With r²SCAN+rVV10, we obtain for orthorhombic BaSbS2F (space group Pmn21) a formation energy of -1.96 eV/atom.